BaCaRu2O6 in P4/mmm (at 10 gigapascals) was studied in PBEsol, where its electronic density of states near the Fermi level (within about 0.2 eV) equals 0.524 states/eV per atom, its spin polarisation in the vicinity of the Fermi level equals 8.83 % and its maximum local spin moment equals 1.081 Bohr magnetons. TlSbI4 in Cmmm was studied in r2SCAN (remark: doubtful: it includes the strain energy of another functional's geometry), where its E_f equals -0.6 eV/atom. Within MACE-MPA-0 (machine-learned potential), B4P2AsSb in Pmm2 (ε_[001] = +2%, uniaxial) is found to have a softest optical mode frequency at q = 0 (negative if unstable) of 104.6 cm^-1. Within PBE, RuCoNi2Al4 in R-3m (-0.8% biaxial strain in the (0001) plane) is found to have a volume per atom of 12 Å3/atom.